DFT results

PET-OMAD-S (machine-learned potential) run on AlZrC2 in P4/mmm finished: shear modulus (VRH average) = 105.1 GPa, VRH-averaged elastic modulus E = 267.2 GPa, C11 = 384.9 GPa, C12 = 117.0 GPa, C13 = 103.4 GPa, C33 = 341.8 GPa
SevenNet-l3i5+D3(BJ) (machine-learned potential) run on HfZn2O4 in Imma finished: shear modulus (VRH average) = 51.99 GPa, VRH-averaged elastic modulus E = 139.7 GPa, VRH Poisson's ratio = 0.344, v_L (polycrystal) = 5.413 km s⁻¹, speed of sound (shear waves, polycrystal) = 2.641 km s⁻¹, Debye temperature from elastic constants = 387.1 K
PET-OMat-S+D3(BJ) (machine-learned potential) run on Sr5Se4Te in Immm finished: shear modulus (VRH average) = 27.07 GPa, VRH-averaged elastic modulus E = 66.64 GPa, VRH Poisson's ratio = 0.231, v_L (polycrystal) = 4.070 km s⁻¹, speed of sound (shear waves, polycrystal) = 2.407 km s⁻¹, Debye temperature from elastic constants = 251.8 K
DFT-PBEsol run on hexagonal Na3P in P63/mmc finished: shear modulus (VRH average) = 15.33 GPa, VRH-averaged elastic modulus E = 38.43 GPa, C11 = 51.27 GPa, C12 = 20.96 GPa, C13 = 6.85 GPa
MACE-MPA-0 (machine-learned potential) run on Ga2CuAuO4 in P-6m2 finished: shear modulus (VRH average) = 45.72 GPa, VRH-averaged elastic modulus E = 122.5 GPa, C11 = 182.4 GPa, C12 = 72.94 GPa, C13 = 85.40 GPa, C33 = 337.6 GPa
DFT-PBEsol run on Ni2Sn in Fd-3m finished: shear modulus (VRH average) = 38.98 GPa, VRH-averaged elastic modulus E = 107.8 GPa, C11 = 175.4 GPa, C12 = 143.5 GPa, C44 = 69.86 GPa, VRH Poisson's ratio = 0.383
PET-OMat-S (machine-learned potential) run on Mg2Ge3 in Pnnm finished: shear modulus (VRH average) = 7.32 GPa, VRH-averaged elastic modulus E = 20.94 GPa, VRH Poisson's ratio = 0.430, v_L (polycrystal) = 3.779 km s⁻¹, speed of sound (shear waves, polycrystal) = 1.326 km s⁻¹, Debye temperature from elastic constants = 162.0 K
SevenNet-l3i5 (machine-learned potential) run on GaScBa in P4/nmm (remark: doubtful: it relaxed to a cell whose proportions differ from the given one's by over 8%) finished: shear modulus (VRH average) = 12.50 GPa, VRH-averaged elastic modulus E = 32.39 GPa, C11 = 53.07 GPa, C12 = 16.32 GPa, C13 = 21.68 GPa, C33 = 25.74 GPa